Calculated properties

| Crystal | Space group | Case | Functional | Remark | Result |
|---|---|---|---|---|---|
| rhombohedral WSeO6 | R-3 | - | DFT-PBEsol | - | hole mass (harmonic mean over directions) 2.190 m_e; energy of mixing from WO3 and SeO3 in the R-3c structure 0.445 meV/atom |
| (11-20) hexagonal MgMoN2 surface | P63/mmc | t_film = 7.2 Å | DFT-r2SCAN | - | surface energy 3.3 J/m² |
| tetragonal TaNbSn | I4mm | - | DFT-r2SCAN | - | lattice constant a 3.546 Å; lattice constant c 9.091 Å; density 11.41 g/cm³; mean distance to the nearest neighbour 2.898 Å; shortest distance between two atoms 2.866 Å |
| (101) tetragonal Sr2SbBr surface | I41/amd | t_film = 17.5 Å | DFT (LDA) | - | electron affinity 2.3 eV |
| trigonal Hf2NbMn8Al | P3m1 | - | DFT-r2SCAN | doubtful | density of states within about 0.4 eV of the Fermi level 0.852 states/eV per atom |
| La3PdGa3Ge2 | P-62m | (10-10) surface, 12.5 Å film | r2SCAN+SOC | doubtful: it includes the strain energy of another functional's geometry | surface energy 0.8 J/m² |
| Mg2In7 | P-31m | (10-10) surface, 10.3 Å film | DFT-r2SCAN | - | work function 3.7 eV |
| tetragonal FrLiMgTe2 | I-4m2 | - | DFT-PBEsol | - | mean electron effective mass 0.18 electron masses |